First-principles data

KI3Br3 (P1) was studied in at 0 K, r²SCAN+rVV10, where its maximum rij^S equals 8.62 pm/V, its clamped Pockels figure of merit n³r maximised over direction equals 67.7 pm/V and its maximum clamped n³r/ε (ε along the applied field) equals 13.68 pm/V.
Be2CsBr3Cl2 (C2) was studied in r²SCAN+rVV10, where its calculated Eg^dir equals 5.72 eV.
ScOBr (Pmmn) was studied in r²SCAN with independent particles and HSE06's gap, at long wavelengths, where its zero-frequency birefringence at the independent-particle level equals 0.163 and its n(0) (IPA) equals 1.91.
Within DFT-PBEsol, intermetallic Hf2Re (I4/mmm) is found to have a heat of formation of -0.18 eV atom⁻¹.
thallium tin sulfide (Tl2Sn2S3) (C2/c) was studied in r²SCAN+rVV10, where its cell volume per atom equals 27.3 Å³ per atom.
Within DFT-r2SCAN, strontium beryllium oxide (SrBeO2) (Cmce) is found to have an electronic contribution to the dielectric constant from r2SCAN of 3.37.
intermetallic Pa2V3Os (R-3m) was studied in DFT-r2SCAN, where its heat of formation equals -0.14 eV atom⁻¹.
Within DFT-r2SCAN, AlHg2PSe2 (Imm2) is found to have an electron effective mass of 0.09 mₑ.
Within linear response in PBEsol, intermetallic NaTl2Sn (I4/mmm) is found to have an electron-phonon coupling parameter λel-ph of 0.87.
Within r²SCAN+rVV10, thallium antimony sulfide (P2/c) is found to have a volumetric mass density of 6.04 g/cm^3 and an E_coh per atom of 3.22 eV atom⁻¹. Measurements on TlSbS2 (weissbergite, P-1) find a density of 6.1 g/cm³ (X-ray).
Within r²SCAN+rVV10, potassium trichlorostannate (R3c) (remark: with a line 95% as strong at 138 cm⁻¹) is found to have a Raman shift of the strongest line from 120 to 400 cm⁻¹ of 125 1/cm.
Within DFT-r2SCAN, lutetium scandium lead telluride (Lu3ScPb2Te2) (R3m) is found to have a total magnetic moment per atom of 0.00 μB/atom.